Simulation summary

## V5Se3S (Cm)
HSE results
remark: doubtful: it includes the strain energy of another functional's geometry
enthalpy of mixing ΔH_mix from the I4/m end members V5Se4 and V5S4: 4.140 meV/atom

## V5SeS3 (Cm)
HISS results
remark: doubtful: it includes the strain energy of another functional's geometry
enthalpy of mixing ΔH_mix from the I4/m end members V5Se4 and V5S4: 3.409 meV/atom